{"formula": "CaEuPd4Tl2 intermetallic", "sg": "P-6m2", "xc": "DFT-r2SCAN", "average Bader volume of Ca [Å³]": 13.5, "average Bader volume of Eu [Å³]": 19.4, "average Bader volume of Pd [Å³]": 22.3, "average Bader volume of Tl [Å³]": 24.6}
{"formula": "lanthanum indium carbide (La4In2C)", "sg": "I41/amd", "xc": "DFT-r2SCAN", "average Bader volume of La [Å³]": 26.0, "average Bader volume of In [Å³]": 41.1, "average Bader volume of C [Å³]": 17.1}
{"formula": "Rb2NaUSe4", "sg": "P2/m", "xc": "r2SCAN+rVV10", "average Bader volume of Rb [Å³]": 28.8, "average Bader volume of Na [Å³]": 9.6, "average Bader volume of U [Å³]": 20.2, "average Bader volume of Se [Å³]": 39.5}
{"formula": "tungsten nitride (W2N3)", "sg": "P31", "xc": "DFT-r2SCAN", "average Bader volume of W [Å³]": 10.4, "average Bader volume of N [Å³]": 11.2}
{"formula": "Ni4BP", "sg": "C2/c", "xc": "DFT-r2SCAN", "average Bader volume of Ni [Å³]": 9.9, "average Bader volume of B [Å³]": 6.7, "average Bader volume of P [Å³]": 12.6}
{"formula": "TaRh2", "sg": "C2/m", "xc": "DFT-r2SCAN", "average Bader volume of Ta [Å³]": 12.7, "average Bader volume of Rh [Å³]": 16.2}
{"formula": "ZnP4O11", "sg": "P21/c", "xc": "DFT-r2SCAN", "average Bader volume of Zn [Å³]": 8.4, "average Bader volume of P [Å³]": 2.9, "average Bader volume of O [Å³]": 16.4}
{"formula": "Ba2Ir3PtSn4 intermetallic", "sg": "P-4m2", "xc": "DFT-r2SCAN", "average Bader volume of Ba [Å³]": 24.7, "average Bader volume of Ir [Å³]": 26.8, "average Bader volume of Pt [Å³]": 24.8, "average Bader volume of Sn [Å³]": 20.4}
{"formula": "SrLa2Ag2 intermetallic", "sg": "P4/mbm", "xc": "DFT-r2SCAN", "average Bader volume of Sr [Å³]": 26.9, "average Bader volume of La [Å³]": 29.9, "average Bader volume of Ag [Å³]": 35.8}
{"formula": "PtY4Te2Se", "sg": "P2/m", "xc": "r2SCAN+rVV10", "average Bader volume of Y [Å³]": 16.2, "average Bader volume of Pt [Å³]": 36.7, "average Bader volume of Te [Å³]": 40.4, "average Bader volume of Se [Å³]": 32.5}
{"formula": "La6Fe9Al4As", "sg": "I4/mcm", "xc": "DFT-r2SCAN", "average Bader volume of La [Å³]": 27.4, "average Bader volume of Fe [Å³]": 15.1, "average Bader volume of Al [Å³]": 17.5, "average Bader volume of As [Å³]": 35.1}
{"formula": "YSiF7", "sg": "P21/c", "xc": "DFT-r2SCAN", "average Bader volume of Y [Å³]": 11.7, "average Bader volume of Si [Å³]": 2.3, "average Bader volume of F [Å³]": 13.3}
{"formula": "FeNi6Rh2 intermetallic", "sg": "C2/m", "xc": "DFT-r2SCAN", "average Bader volume of Fe [Å³]": 9.9, "average Bader volume of Ni [Å³]": 10.8, "average Bader volume of Rh [Å³]": 14.7}
{"formula": "AcBiOSe2", "sg": "P4/nmm", "xc": "r2SCAN+rVV10", "average Bader volume of Bi [Å³]": 25.1, "average Bader volume of Ac [Å³]": 22.9, "average Bader volume of O [Å³]": 13.8, "average Bader volume of Se [Å³]": 34.1}
{"formula": "manganese iron germanide (Mn2FeGe3)", "sg": "Cmmm", "xc": "DFT-r2SCAN", "average Bader volume of Mn [Å³]": 11.1, "average Bader volume of Fe [Å³]": 11.6, "average Bader volume of Ge [Å³]": 18.5}
{"formula": "C10H6N2O4", "sg": "C2/c", "xc": "r2SCAN+rVV10", "average Bader volume of C [Å³]": 9.6, "average Bader volume of H [Å³]": 5.9, "average Bader volume of O [Å³]": 16.5, "average Bader volume of N [Å³]": 9.2}